Ni(111) with an adatom, added Ni atom (originally bonded to 3 Ni) carrying 1 tfac (tfac = trifluoroacetylacetonate), 1.30 nm² cell; r²SCAN+rVV10; Bader net atomic charge (NAC) of Ni: 0.65 e; total Bader charge of the ligands: -1.14 e; displacement of the Ni atom toward the vacuum: 0.05 angstrom; shortest bond length between the Ni atom and the surface: 2.25 angstrom; number of remaining Ni–surface bonds: 4